* GaAl3N4 (P-4m2), +3% uniaxial strain along [001]: SCAN elastic strain energy 6.033 meV per atom, uniaxial stress (tension positive) 6.297 GPa
* GaAlBAs3 (P3m1), +3% biaxial strain in the (11-20) plane, other dimensions held: WC elastic strain energy 21.59 meV per atom, avg. in-plane stress (+ = tension) 5.485 GPa